First-principles data

monoclinic FrAgCu₂S₂ (francium silver copper sulfide) (C2/c), C2/c site ordering
functional: mBEEF
remark: doubtful: it includes the strain energy of another functional's geometry
relative energy vs. the C2/m ordering with 67% heteroatomic pairs: 1.244 meV atom⁻¹

tetragonal Pb₃CdSe₄ (lead cadmium selenide) (I4/mmm), at a pressure of 2 GPa
functional: M06-SX
computed VBM–CBM gap: 0.5 eV

orthorhombic HfSiO₄ (Cmmm)
functional: HSE06
Debye temperature derived from elastic moduli: 684.5 K

tetragonal Cu₂HgTiS₄ (copper mercury titanium sulfide) (I4̄2m), +1.5% uniaxial deformation along [100]
functional: PBE0
computed VBM–CBM gap: 2.0 eV

orthorhombic intermetallic CaLaGaSn (Amm2)
functional: LDA
remark: doubtful: it includes the strain energy of another functional's geometry
E_form: -0.7 eV/atom

ScCsSe2 (R-3m)
functional: r²SCAN
Debye temperature derived from elastic moduli: 250.0 K

WO3 (Pbcn), +3.6% uniaxial strain along [001]
functional: r²SCAN
computed VBM–CBM gap: 2.0 eV
measured: unstrained WO3 (phase not stated): band gap 2.7 eV (indirect, approximate)

trigonal NbW₂S₅Te (P3m1)
functional: optB88-vdW
N(E) within ~0.2 eV of EF: 0.335 states/eV per atom